Computed values

Within M06-SX, Nb3S (Pm-3n) is found to have a calculated band gap of 0.00 eV. an Al2CuPd6(100) slab (Fmmm, no. 69) (6.0 Å slab) was studied in HSE, where its calculated band gap equals 0.00 eV. Within HSE, the (100) surface of SrMgTiPt2 (I-4m2) (6.4 Å film) is found to have a calculated band gap of 0.00 eV. Measurements on bulk MoRh (phase not stated) find a band gap of 0 eV (a metal, no gap). Within HSE03, the (100) surface of B19 MoRh (Pmma) (11.0 Å film) is found to have a calculated band gap of 0.00 eV.